When the recoil ejection of AlBr from the surface of initially bare Al(110), then modified (added Br: 1.1 per nm²) (kick along the outward normal to the group AlBr as a whole, which has 7 Al-Al bonds to the surface and whose Al lies 2.32 Å below the highest atom, 0.90 nm² cell at 0 K) is calculated with r2SCAN molecular dynamics (remark: not checked against measurements), the outward kinetic energy left to the AlBr once it has escaped (estimated after a recoil of 2.765 eV) is 0.08 eV, the outward kinetic energy left to the AlBr once it has escaped (estimated after a recoil of 2.995 eV) is 0.28 eV and the outward kinetic energy left to the AlBr once it has escaped (estimated after a recoil of 3.736 eV) is 0.98 eV.